Computed values

| compound | system | functional | transition-state interatomic distance of the Si–Ge bond made in the reaction [Å] | transition-state interatomic distance of the H–Ge bond made in the reaction [Å] | d(Si–H) at the TS (bond cleaved) [Å] | lower bound on the imaginary frequency of the transition state [cm-1] |
|---|---|---|---|---|---|---|
| otherwise chlorine-terminated Ge(001) 2x1 surface | reaction SiH2Cl2(g) → SiHCl2* + H* (dissociative adsorption) at the two atoms of one dimer (bare Ge and bare Ge), 2.56 nm² surface cell | r2SCAN+rVV10 | 2.78 | 1.66 | 1.77 | 123 |